Calculated properties

1. C15 Laves phase V$_2$Ta, evaluated at temperature T = 600 K: r²SCAN cubic anharmonicity of the forces at classical thermal amplitudes as a percentage of the harmonic term 13, percentage of the inverse lifetime of heat-carrying phonons due to four-phonon collisions 7, percentage of lattice thermal conductivity from wave-like tunnelling 1
2. Mg2PtSi (P63/mmc): r²SCAN (1/ρ)(dρ/dT) at 300 K 0.38 % per K, volume resistivity at 77 K 1.9 μΩ-cm, electrical resistivity ρ at 300 K of a 8 nm wire oriented along the most favourable of the three axes 22 μΩ-cm, 300 K current-weighted mean free path of conduction electrons 16 nm, Drude relaxation time at 300 K 18 fs, electronic thermal conductivity κ$_e$ at 300 K estimated using the Wiedemann-Franz law 58 W/mK
3. WSeS (P$\bar{3}$m1, no. 164), conduction electrons: HSE06 + spin-orbit coupling thermopower at 300 K for a doping level of 1e+18 cm⁻³ -488 μV K⁻¹, thermopower at 300 K for a doping level of 1e+19 cm⁻³ -291 μV K⁻¹, thermopower at 300 K for a doping level of 1e+20 cm⁻³ -108 μV K⁻¹, thermopower at 300 K for a doping level of 1e+21 cm⁻³ -33 μV K⁻¹
4. NaBN2H6 (P21/c), holes: HSE06 + spin-orbit coupling (remark: The holes are so heavy that they may hop rather than move in bands, which the calculation assumes) maximum power factor per unit relaxation time (PF/τ) at 300 K 9.1 ×10¹⁰ W/(m K² s), maximum power factor per unit relaxation time (PF/τ) at 600 K 9.5 ×10¹⁰ W/(m K² s), maximum power factor per unit relaxation time (PF/τ) at 900 K 8.0 ×10¹⁰ W/(m K² s)